DFT results

ωB97X-D3(BJ) run on gas-phase reaction Ga(C2H5)3 + HI → Ga(C2H5)2I + C2H6 finished: new Ga–I bond length in the first product = 2.49 angstrom, Ga–I Mayer bond order in the first product (new bond) = 1.05, Hirshfeld charge of Ga in the first product = 0.46 e, newly formed H–C bond distance in product 2 = 1.10 angstrom, Mayer bond order of the new H-C bond in the second product = 0.98
ωB97X-D3(BJ) run on gaseous GaI2, name: gallium diiodide finished: centre-to-ligand Ga–I distance = 2.490 angstrom, I–Ga–I angle = 120 °